DFT results

We ran ωB97M-V//ωB97X-D3(BJ) on the dissociative attachment process e + SiF(NH2) → F⁻ + Si(NH2) in the gas phase (remark: not checked against measurements) and found that its thermochemical threshold energy at 0 K is 3.06 eV.
When the CH2C* + O* → CHC* + OH* step on the (110) surface of Mo is calculated with optB88-vdW//rev-vdW-DF2 (remark: not checked against measurements), the reaction energy (each species adsorbed separately) is 0.22 eV.